Computed values

[DFT-PBEsol] coherent rutile TiO2/HfO2 multilayer with periodic (110) stacking, alternating layers 1 and 1 cation planes thick, no external stress, space group Pm, ideal rutile setting with a ≤ b (remark: not checked against measurements; the cell is polar, so this may be a frozen ferroelectric's response; undoped rutile TiO2 comes out much too soft): polarization estimated from nominal ionic charges = 19.4 μC cm⁻²
[DFT-PBEsol] perovskite SrTiO3 with 1 Hf for Ti in 4 formula units, (110) film at 0% biaxial strain, space group P1, pseudocubic axes a ≤ b (remark: not checked against measurements; for one orientation of the dopants; the cell is polar, so this may be a frozen ferroelectric's response; omits the quantum motion that keeps real SrTiO3 non-polar; includes local shifts around the defects): polarization estimated from nominal ionic charges = 14.0 μC cm⁻²
[DFT (LDA)] rutile TiO2 supercell (16 formula units) containing 1 oxygen vacancy and 2 Ga substituting for Ti, lowest-energy config. found, stress = 0, SG Cm, ideal rutile axes, a ≤ b (remark: not checked against measurements; functionals disagree on how polar it is; the cell is polar, so this may be a frozen ferroelectric's response; undoped rutile TiO2 comes out much too soft; includes local shifts around the defects): polarization estimated from nominal ionic charges = 3.7 μC cm⁻²
[DFT (LDA)] BaTiO3 (perovskite, 8 f.u. cell, 3 Ca in place of Ba), zero-stress SQS, single configuration, sp. gr. Pmm2, pseudocubic c ≥ b ≥ a (remark: not checked against measurements; the perovskite cell's tilts and polarity may come from its cation order; the cell is polar, so this may be a frozen ferroelectric's response; includes local shifts around the defects): polarization estimated from nominal ionic charges = 30.7 μC cm⁻²
[DFT-PBEsol] Dy/Ta co-substituted anatase TiO2 with 1 Dy and 1 Ta on the Ti sublattice per 8 f.u., most stable of the configurations tested, unstressed, P1 space group, axes in the ideal anatase setting with a ≤ b (remark: not checked against measurements; functionals disagree on whether it's polar; the cell is polar, so this may be a frozen ferroelectric's response; includes local shifts around the defects): polarization estimated from nominal ionic charges = 4.9 μC cm⁻²
[r²SCAN+rVV10] perovskite-type SrTiO3, film orientation: (001), in-plane lattice: clamped to CaRuO3, space group: I4cm, axes: pseudocubic with a ≤ b (remark: not checked against measurements; the cell is polar, so this may be a frozen ferroelectric's response; omits the quantum motion that keeps real SrTiO3 non-polar): polarization estimated from nominal ionic charges = 16.0 μC cm⁻²
[r²SCAN+rVV10] Gd-doped rutile TiO2 with 1 Gd replacing Ti and 1 interstitial H per 8 formula units, most stable ordering identified (P1), optimized at zero stress, undistorted rutile axes labeled so that a ≤ b (remark: not checked against measurements; the cell is polar, so this may be a frozen ferroelectric's response; undoped rutile TiO2 comes out much too soft; includes local shifts around the defects): polarization estimated from nominal ionic charges = 18.4 μC cm⁻²
[DFT-PBEsol] W-substituted SrTiO3 perovskite (1 W replacing Ti, 1 Sr vacancy, 4-f.u. cell), lowest-energy configuration found, zero stress, space group P1, pseudocubic axes with a ≤ b ≤ c (remark: not checked against measurements; the cell is polar, so this may be a frozen ferroelectric's response; omits the quantum motion that keeps real SrTiO3 non-polar; includes local shifts around the defects): polarization estimated from nominal ionic charges = 18.4 μC cm⁻²
[DFT (LDA)] Te-substituted anatase TiO2 (4 Te on Ti sites per 8 formula units), one SQS supercell relaxed to zero stress, P1 symmetry, parent anatase axes, a ≤ b (remark: not checked against measurements; the anatase cell is partly reconstructed; functionals give different forms of the anatase cell; the cell is polar, so this may be a frozen ferroelectric's response; includes local shifts around the defects): polarization estimated from nominal ionic charges = 31.1 μC cm⁻²
[r²SCAN+rVV10] perovskite (SrTiO3)_4 cell with Zn occupying 1 and Nb occupying 2 of the Ti positions, lowest-energy configuration found, zero stress, space group P1, pseudocubic axes with a ≤ b ≤ c (remark: not checked against measurements; the cell is polar, so this may be a frozen ferroelectric's response; omits the quantum motion that keeps real SrTiO3 non-polar; includes local shifts around the defects): polarization estimated from nominal ionic charges = 12.0 μC cm⁻²
[DFT (LDA)] Ge-substituted rutile TiO2 (1 Ge_Ti per 8-f.u. cell), commensurately strained (101) thin film on SnO2, film space group P1, in the ideal rutile frame (remark: not checked against measurements; the cell is polar, so this may be a frozen ferroelectric's response; undoped rutile TiO2 comes out much too soft; includes local shifts around the defects): polarization estimated from nominal ionic charges = 19.4 μC cm⁻²
[r²SCAN+rVV10] rutile TiO2 with 1 Al for Ti and 1 interstitial H in 8 formula units, lowest arrangement found, (110) film clamped to the lattice of IrO2, space group P1, the ideal rutile cell's axes a ≤ b (remark: not checked against measurements; the cell is polar, so this may be a frozen ferroelectric's response; undoped rutile TiO2 comes out much too soft; includes local shifts around the defects): polarization estimated from nominal ionic charges = 33.6 μC cm⁻²
[DFT (LDA)] Sc-substituted SrTiO3 perovskite (2 Sc replacing Ti, 1 O vacancy, 8-f.u. cell), min-energy config. found, stress = 0, SG Pm, axes apc ≤ bpc ≤ cpc (remark: not checked against measurements; the cell is polar, so this may be a frozen ferroelectric's response; its symmetry isn't settled; omits the quantum motion that keeps real SrTiO3 non-polar; includes local shifts around the defects): polarization estimated from nominal ionic charges = 5.1 μC cm⁻²
[r²SCAN+rVV10] perovskite SrTiO3 with 1 La for Sr and 1 Al for Ti in 4 formula units, lowest arrangement found, (001) film at +3% biaxial strain, space group P1, pseudocubic axes a ≤ b (remark: not checked against measurements; for one orientation of the dopants; the cell is polar, so this may be a frozen ferroelectric's response; omits the quantum motion that keeps real SrTiO3 non-polar; includes local shifts around the defects): polarization estimated from nominal ionic charges = 16.4 μC cm⁻²
[DFT (LDA)] perovskite-type SrTiO3, biaxially strained (001) film, ε = -2%, space group I4cm, pseudo-cubic frame with a ≤ b (remark: not checked against measurements; the cell is polar, so this may be a frozen ferroelectric's response; omits the quantum motion that keeps real SrTiO3 non-polar): polarization estimated from nominal ionic charges = 11.5 μC cm⁻²
[r²SCAN+rVV10] perovskite (CaTiO3)_8 cell with Mg occupying 1 and Ta occupying 2 of the Ti positions, lowest-energy configuration found, zero stress, space group P1, pseudocubic axes with a ≤ b ≤ c (remark: not checked against measurements; the cell is polar, so this may be a frozen ferroelectric's response; includes local shifts around the defects): polarization estimated from nominal ionic charges = 4.6 μC cm⁻²
[r²SCAN+rVV10] anatase TiO2 with 1 Mg for Ti and 2 Ta for Ti in 8 formula units, lowest arrangement found, stress-free, space group Cm, the ideal anatase cell's axes a ≤ b (remark: not checked against measurements; the cell is polar, so this may be a frozen ferroelectric's response; includes local shifts around the defects): polarization estimated from nominal ionic charges = 2.4 μC cm⁻²
[DFT (LDA)] rutile TiO2 supercell (8 formula units) containing 1 oxygen vacancy and 1 Mg substituting for Ti, energetically preferred among sampled configurations, (110) thin film coherent with RuO2, P1 structure, axes a ≤ b of the rutile parent cell (remark: not checked against measurements; for one orientation of the dopants; the cell is polar, so this may be a frozen ferroelectric's response; undoped rutile TiO2 comes out much too soft; includes local shifts around the defects): polarization estimated from nominal ionic charges = 21.1 μC cm⁻²
[DFT (LDA)] perovskite CaTiO3 with 1 Ga for Ti and 1 interstitial H in 8 formula units, lowest arrangement found, stress-free, space group P1, pseudocubic axes a ≤ b ≤ c (remark: not checked against measurements; the cell is polar, so this may be a frozen ferroelectric's response; includes local shifts around the defects): polarization estimated from nominal ionic charges = 4.2 μC cm⁻²
[DFT (LDA)] rutile TiO2 supercell (8 formula units) containing 1 oxygen vacancy and 2 Al substituting for Ti, min-energy config. found, (101) film, 50% of full strain to SnO2 lattice, SG P1, ideal rutile axes (remark: not checked against measurements; the cell is polar, so this may be a frozen ferroelectric's response; undoped rutile TiO2 comes out much too soft; includes local shifts around the defects): polarization estimated from nominal ionic charges = 15.4 μC cm⁻²
[DFT (LDA)] rutile TiO2 supercell (12 formula units) containing 1 oxygen vacancy and 2 Ga substituting for Ti, lowest arrangement found, stress-free, space group Pmm2, the ideal rutile cell's axes a ≤ b (remark: not checked against measurements; the cell is polar, so this may be a frozen ferroelectric's response; undoped rutile TiO2 comes out much too soft; includes local shifts around the defects): polarization estimated from nominal ionic charges = 1.9 μC cm⁻²
[DFT-PBEsol] rutile-structured TiO2 with Ti-site co-substitution of 2 Sc and 1 Mo per 8-f.u. supercell, stress-free Imm2 phase, lowest-energy configuration sampled, parent rutile axes ordered a ≤ b (remark: not checked against measurements; the cell is polar, so this may be a frozen ferroelectric's response; undoped rutile TiO2 comes out much too soft; includes local shifts around the defects): polarization estimated from nominal ionic charges = 15.1 μC cm⁻²
[r²SCAN+rVV10] (Sc, F) co-substituted perovskite SrTiO3 (1 Sc on Ti sites and 1 F on O sites per 8 formula units), most favorable arrangement found, cell and ions relaxed, space group Cm (No. 8), referred to pseudo-cubic axes a ≤ b ≤ c (remark: not checked against measurements; the cell is polar, so this may be a frozen ferroelectric's response; omits the quantum motion that keeps real SrTiO3 non-polar; includes local shifts around the defects): polarization estimated from nominal ionic charges = 11.5 μC cm⁻²
[DFT-PBEsol] Hf-substituted anatase TiO2 (1 Hf on Ti sites per 8 formula units), (101) film at +2% biaxial strain, space group P1, the ideal anatase cell's axes (remark: not checked against measurements; the cell is polar, so this may be a frozen ferroelectric's response; includes local shifts around the defects): polarization estimated from nominal ionic charges = 2.2 μC cm⁻²
[r²SCAN+rVV10] rutile TiO2 supercell (16 formula units) containing 1 oxygen vacancy and 2 Al substituting for Ti, coherent epitaxial (101) film on MoO2, most stable of the arrangements tested, P1 structure, in the ideal rutile frame (remark: not checked against measurements; the rutile cell can't hold a distortion that may lower it; for one orientation of the dopants; the cell is polar, so this may be a frozen ferroelectric's response; undoped rutile TiO2 comes out much too soft; includes local shifts around the defects): polarization estimated from nominal ionic charges = 8.3 μC cm⁻²
[DFT (LDA)] SrTiO3/CaTiO3 superlattice (perovskite structure, (110) orientation), alternating 1 and 1 cation layers, zero stress, space group P42mc, pseudocubic axes with a ≤ b (remark: not checked against measurements; the cell is polar, so this may be a frozen ferroelectric's response; omits the quantum motion that keeps real SrTiO3 non-polar): polarization estimated from nominal ionic charges = 23.8 μC cm⁻²
[r²SCAN+rVV10] rutile TiO2 with 1 Mg for Ti and 2 Sb for Ti in 8 formula units, lowest arrangement found, stress-free, space group Imm2, the ideal rutile cell's axes a ≤ b (remark: not checked against measurements; the cell is polar, so this may be a frozen ferroelectric's response; undoped rutile TiO2 comes out much too soft; includes local shifts around the defects): polarization estimated from nominal ionic charges = 4.9 μC cm⁻²
[DFT-PBEsol] Ruddlesden-Popper Sr5Ti4O13, (001) film at +1% biaxial strain, space group Cmc21, the ideal Ruddlesden-Popper cell's axes a ≤ b (remark: not checked against measurements; functionals disagree on how polar it is; the cell is polar, so this may be a frozen ferroelectric's response; its symmetry isn't settled): polarization estimated from nominal ionic charges = 11.9 μC cm⁻²
[DFT (LDA)] Bi-doped rutile TiO2 with 1 Bi replacing Ti and 1 interstitial H per 8 formula units, most stable ordering identified (P1), optimized at zero stress, undistorted rutile axes labeled so that a ≤ b (remark: not checked against measurements; the cell is polar, so this may be a frozen ferroelectric's response; undoped rutile TiO2 comes out much too soft; includes local shifts around the defects): polarization estimated from nominal ionic charges = 16.1 μC cm⁻²
[DFT-PBEsol] rutile TiO2 supercell (8 formula units) containing 1 oxygen vacancy and 2 Ga substituting for Ti, (001) film at a biaxial strain of 0%, lowest-energy atomic arrangement found, space group P1, ideal rutile basis with a ≤ b (remark: not checked against measurements; functionals disagree on whether it's polar; the cell is polar, so this may be a frozen ferroelectric's response; undoped rutile TiO2 comes out much too soft; includes local shifts around the defects): polarization estimated from nominal ionic charges = 12.9 μC cm⁻²
[r²SCAN+rVV10] Te-substituted rutile TiO2 (3 Te_Ti per 8-f.u. cell), one special quasirandom structure, relaxed to zero stress, C2, a ≤ b in the ideal rutile setting (remark: not checked against measurements; the cell is polar, so this may be a frozen ferroelectric's response; undoped rutile TiO2 comes out much too soft; includes local shifts around the defects): polarization estimated from nominal ionic charges = 27.7 μC cm⁻²
[DFT (LDA)] rutile TiO2 supercell (8 formula units) containing 1 oxygen vacancy and 1 Mg substituting for Ti, energetically preferred among sampled configurations, (110) thin film coherent with IrO2, P1 structure, axes a ≤ b of the rutile parent cell (remark: not checked against measurements; functionals disagree on whether it's polar; for one orientation of the dopants; the cell is polar, so this may be a frozen ferroelectric's response; undoped rutile TiO2 comes out much too soft; includes local shifts around the defects): polarization estimated from nominal ionic charges = 30.9 μC cm⁻²